First-principles data

DD-RSH-CAM predicts that the Ga_Dy defect in cubic Dy₂O₃ [Ia3̄, cubic] (on the 8a site with 6 O neighbours at a mean 2.28 Å) (remark: a further charge may be stable) has a lowest stable charge of -2 e.
HSE06 predicts that the Feᵢ defect in monoclinic Ga₂O₃ (remark: a lower state may be missing; a further charge may be stable; this method missed its lab check) has a lowest stable charge of 0.00 e.